When the gas-phase dissociative ionization e⁻ + SO2Cl → SO2 + Cl⁺ + 2 e⁻ is calculated with PBE0-D3(BJ)//ωB97X-D3(BJ) (remark: not checked against measurements), the 0 K thermochemical threshold energy is 13.73 eV.
We ran B2GP-PLYP-D3(BJ)//ωB97X-D3(BJ) on dissociative ionization of gaseous Ir(O2CH)3 to Ir(O2CH)2⁺ + O2CH + 2e⁻ by electron impact (remark: not checked against measurements) and found that its 0 K thermochemical threshold energy is 12.25 eV.